Task: estimate the PBEsol on r2SCAN geometries result for zirconium in place of an titanium atom in amorphous Ti42Si8N50 (average over sites) (remark: not checked against measurements; a learned potential made the glass; sites were chosen for an easy hop of the host's atom).
Answer: dopant–vacancy pair binding energy, adjacent Ti vacancy, positive if attractive -0.03 eV and vacancy-mediated migration barrier into an adjacent Ti vacancy 0.79 eV